DFT results

1. Ni(tmeda)Cl2* + Al(C2H5)3* → Ni(tmeda)Cl* + Al(C2H5)3Cl* on the Al/Ni-terminated NiAl(110) surface, tmeda: tetramethylethylenediamine: harmonic transition-state theory on rev-vdW-DF2 (remark: this method missed its lab check on barriers; only an estimate, as no saddle converged; further bonds break past the saddle) log10 of the forward rate constant in s⁻¹ at 200 °C, per site at unit coverages 7.0, log10 of the forward rate constant in s⁻¹ at 300 °C, per site at unit coverages 7.9, log10 of the forward rate constant in s⁻¹ at 400 °C, per site at unit coverages 8.5, log₁₀(k_−1/s⁻¹), reverse step, per site with θ = 1 for each reacting adsorbate, T = 300 °C 1.4
2. elementary step SiH2N(C(CH3)(NCH3))(CH3)* → SiH2* + Me-amd* on the (10-15) surface of ruthenium, Me-amd: N,N'-dimethylacetamidinate: harmonic transition-state theory on RPBE//rev-vdW-DF2 (remark: further bonds break past the saddle) log10 of the forward rate constant in s⁻¹ at 200 °C 13.0, log10 of the forward rate constant in s⁻¹ at 300 °C 13.1, log10 of the forward rate constant in s⁻¹ at 400 °C 13.1, log₁₀(k_−1/s⁻¹), reverse step, per site with θ = 1 for each reacting adsorbate, T = 300 °C 6.4
3. the reaction CH3CH2CH2CH* → CH3CH2CH2C* + H* on Al-terminated Al3Ti(110): harmonic transition-state theory on rev-vdW-DF2 (remark: this method missed its lab check on barriers) log10 of the forward rate constant in s⁻¹ at 200 °C 9.1, log10 of the forward rate constant in s⁻¹ at 300 °C 9.8, log10 of the forward rate constant in s⁻¹ at 400 °C 10.3, log₁₀(k_−1/s⁻¹), reverse step, per site with θ = 1 for each reacting adsorbate, T = 300 °C 10.6
4. elementary step SiH2N(C(CH3)(NCH3))(CH3)* → SiHN(C(CH3)(NCH3))(CH3)* + H* on the (0001) surface of cobalt: harmonic transition-state theory on r²SCAN+rVV10//rev-vdW-DF2 (remark: the same calculation in rev-vdW-DF2 missed its lab check on barriers) log10 of the forward rate constant in s⁻¹ at 200 °C 8.5, log10 of the forward rate constant in s⁻¹ at 300 °C 9.3, log10 of the forward rate constant in s⁻¹ at 400 °C 9.8, log₁₀(k_−1/s⁻¹), reverse step, per site with θ = 1 for each reacting adsorbate, T = 300 °C 8.4
5. splitting of chemisorbed CH2CHNH2 into adsorbed CHCHNH2 and a hydrogen adatom on Si-terminated NiSi2(111): harmonic transition-state theory on r²SCAN+rVV10//rev-vdW-DF2 (remark: the same calculation in rev-vdW-DF2 missed its lab check on barriers) log10 of the forward rate constant in s⁻¹ at 200 °C 2.6, log10 of the forward rate constant in s⁻¹ at 300 °C 4.7, log10 of the forward rate constant in s⁻¹ at 400 °C 6.3, log₁₀(k_−1/s⁻¹), reverse step, per site with θ = 1 for each reacting adsorbate, T = 300 °C 2.0, log10 of the reaction probability per incident gas molecule at 300 °C -3.7
6. reaction (MeCp)* → cyclo[C(CH2)CHCHCHCH]* + H* on Rh(211): harmonic transition-state theory on rev-vdW-DF2 (remark: this method missed its lab check on barriers) log10 of the forward rate constant in s⁻¹ at 200 °C 9.5, log10 of the forward rate constant in s⁻¹ at 300 °C 10.0, log10 of the forward rate constant in s⁻¹ at 400 °C 10.4, log₁₀(k_−1/s⁻¹), reverse step, per site with θ = 1 for each reacting adsorbate, T = 300 °C 6.4
7. reaction Pt(MeCp)(CH3)* → Pt(CH3)* + (MeCp)* on Pt(111): harmonic transition-state theory on optB88-vdW//rev-vdW-DF2 (remark: the same calculation in rev-vdW-DF2 missed its lab check on barriers) log10 of the forward rate constant in s⁻¹ at 200 °C 8.1, log10 of the forward rate constant in s⁻¹ at 300 °C 9.0, log10 of the forward rate constant in s⁻¹ at 400 °C 9.7, log₁₀(k_−1/s⁻¹), reverse step, per site with θ = 1 for each reacting adsorbate, T = 300 °C 7.9
8. elementary step CH3CO* → CH2CO* + H* on the Si-terminated (011) surface of IrSi (axes b < a < c): harmonic transition-state theory on r²SCAN+rVV10//rev-vdW-DF2 (remark: the same calculation in rev-vdW-DF2 missed its lab check on barriers) log10 of the forward rate constant in s⁻¹ at 200 °C 2.8, log10 of the forward rate constant in s⁻¹ at 300 °C 4.5, log10 of the forward rate constant in s⁻¹ at 400 °C 5.7, log₁₀(k_−1/s⁻¹), reverse step, per site with θ = 1 for each reacting adsorbate, T = 300 °C 5.3